DFT results

[SevenNet-0 (machine-learned potential)] CrVHfN3 (P3m1): energy of formation = -1.10 eV per atom
[MS-PBEl] monoclinic PbSn₄MgSe₆ (lead tin magnesium selenide) (P2/m, monoclinic): energy of formation = -0.49 eV per atom
[DFT (PBEsol)] tetragonal ZrPd₄Au₄ intermetallic (I4/mmm, tetragonal): energy of formation = -0.41 eV per atom
[HSE06 hybrid DFT] tetragonal Na₂HI (P4/mmm, tetragonal): energy of formation = -0.64 eV per atom
[optB86b-vdW] tetragonal Sc₅Ir₄Pd intermetallic (P4/mmm, tetragonal) (remark: doubtful: it includes the strain energy of another functional's geometry): energy of formation = -1.05 eV per atom
[PET-OMat-S (machine-learned potential)] tetragonal Sr₂Pt₃AuSn₄ intermetallic (P-4m2, tetragonal): energy of formation = -0.73 eV per atom
[rev-vdW-DF2] orthorhombic Ca₂TeSeS₂ (Pmm2, orthorhombic): energy of formation = -1.39 eV per atom
[DFT (PBEsol)] hexagonal CeFe₂Al₃ intermetallic (P6/mmm, hexagonal) (remark: doubtful): energy of formation = -0.29 eV per atom
[DFT (PBEsol)] tetragonal GeSnC (I4₁md, tetragonal) (remark: doubtful: it relaxed to a cell whose proportions differ from the given one's by over 8%): energy of formation = 0.75 eV per atom
[MACE-MPA-0 (machine-learned potential)] tetragonal Ni₈Al intermetallic (I4/mmm, tetragonal): energy of formation = -0.17 eV per atom
[r2SCAN meta-GGA] hexagonal LaFe₂Sn intermetallic (P6₃/mmc, hexagonal) (remark: doubtful): energy of formation = -0.04 eV per atom
[PET-OMat-S (machine-learned potential)] trigonal Pt₂Ni₃Si₄ (platinum nickel silicide) (P3m1, trigonal): energy of formation = -0.36 eV per atom
[vdW-DF2] trigonal WMoSi₄C₆ (P3m1, trigonal) (remark: doubtful: it includes the strain energy of another functional's geometry): energy of formation = 0.09 eV per atom
[SCAN] tetragonal Ta₄Nb₅ intermetallic (I4/mmm, tetragonal) (remark: doubtful: it includes the strain energy of another functional's geometry): energy of formation = 0.00 eV per atom
[LAK] Pd2Te3 (R-3) (remark: doubtful: it includes the strain energy of another functional's geometry): energy of formation = -0.23 eV per atom
[PET-OMat-S (machine-learned potential)] tetragonal Sc₄ZrAg intermetallic (P4/mmm, tetragonal): energy of formation = -0.06 eV per atom